With PET-OMat-S (machine-learned potential), we obtain for RhCoP (space group P4/nmm, #129) a frequency of the lowest Γ-point optical mode (negative values denote imaginary frequencies) of 110.2 cm⁻¹. Calculations on PdSeI2 (space group P-1) with MACE-MPA-0+D3(BJ) (machine-learned potential) yield a frequency of the lowest Γ-point optical mode (negative values denote imaginary frequencies) of 44.76 cm⁻¹. With DFT-PBEsol, we obtain for MgPd$_{5}$Ag$_{4}$ (space group P4/mmm, #123) a frequency of the lowest Γ-point optical mode (negative values denote imaginary frequencies) of 58.03 cm⁻¹. With DFT-PBEsol, we obtain for Hf$_{2}$Sn (space group I4/mcm, #140) a frequency of the lowest Γ-point optical mode (negative values denote imaginary frequencies) of 38.60 cm⁻¹. With PET-OMat-S (machine-learned potential), we obtain for ZrAuAl2 (space group Cmcm) a frequency of the lowest Γ-point optical mode (negative values denote imaginary frequencies) of 74.03 cm⁻¹. Calculations on Mg$_{3}$RhAg$_{2}$ (space group P$\bar{3}$m1, #164) with MACE-MPA-0 (machine-learned potential) yield a frequency of the lowest Γ-point optical mode (negative values denote imaginary frequencies) of 54.07 cm⁻¹. Calculations on ordered Rb$_{0.4}$Na$_{0.6}$Br (space group C2/m, #12) with DFT-PBEsol yield a frequency of the lowest Γ-point optical mode (negative values denote imaginary frequencies) of 41.26 cm⁻¹. With DFT-PBEsol, we obtain for Ti$_{3}$CoZn$_{2}$ (space group P4/mmm, #123) a frequency of the lowest Γ-point optical mode (negative values denote imaginary frequencies) of 97.93 cm⁻¹.